formula & space group & case & functional & calculated Eg [eV] & experiment \\
\hline
ordered GeSe0.25Te0.75 & P2/c, monoclinic & - & optB86b-vdW & 0.5 & - \\
Ca2AgCu2 & C2/c, monoclinic & (010) face, 11.1-Å-thick slab & LDA & 0.0 & - \\
LaY3HfZr3O14 & R-3m, rhombohedral & - & LAK & 3.9 & - \\
magnesium titanium trioxide & P-1, triclinic & (100) face, 10.0-Å-thick slab & sX-LDA & 5.2 & bulk MgTiO3 (geikielite, R-3): band gap 3.7 eV \\
Zn3Se2Te & F222, orthorhombic & - & DD-r²SCANH & 2.3 & - \\
RuTlF6 & R-3m, rhombohedral & (11-20) face, 7.7-Å-thick slab & PBEsol & 1.0 & - \\
TiV3C2P2 & P3m1, trigonal & - & BEEF-vdW & 0.0 & - \\
YbZnPb & P6_3mc, hexagonal & (10-10) face, 12.2-Å-thick slab & HSE06 & 0.0 & - \\